Calculations on an ordered monolayer of the phosphonic acid C11H23O3P (R-PO(OH)2 → RPO3H* + ½ H2, R = undec-10-enyl) on unmodified cobalt (0001) (areal density 4.76 nm⁻², 1-molecule supercell) with BEEF-vdW on rev-vdW-DF2 geometries (remark: not checked against measurements) yield a reaction energy per molecule (from the uncoated surface and the gas, negative if favourable) of -1.96 eV and a work function of the uncoated surface of 5.14 eV.

Calculations on an ordered monolayer of the thiol C11H22S (R-SH → RS* + H*, R = undec-10-enyl, H* on a surface anion) on bare α-Al<sub>2</sub>O<sub>3</sub>(0001) slab (areal density 3.41 nm⁻², 2-molecule supercell) with BEEF-vdW on rev-vdW-DF2 geometries (remark: not checked against measurements) yield a reaction energy per molecule (from the uncoated surface and the gas, negative if favourable) of -1.89 eV.

With rev-vdW-DF2, we obtain for an ordered monolayer of the thiol C11H24S (R-SH → RS* + ½ H2, R = undecyl) on unmodified copper (100) (areal density 4.51 nm⁻², 2-molecule supercell) (remark: not checked against measurements; without the metal adatoms that real thiolates bind) a reaction energy per molecule (from the uncoated surface and the gas, negative if favourable) of -2.27 eV and a reaction energy per area (from the uncoated surface and the gas, negative if favourable) of -10.2 eV/nm².

Calculations on an ordered monolayer of the phosphonic acid C12H27O3P (R-PO(OH)2 → RPO3* + H2, R = dodecyl) on clean TiN(100) (areal density 4.48 nm⁻², 2-molecule supercell) with r²SCAN+rVV10 on rev-vdW-DF2 geometries (remark: not checked against measurements) yield a reaction energy per molecule (from the uncoated surface and the gas, negative if favourable) of -3.83 eV and a work function of the uncoated surface of 2.78 eV.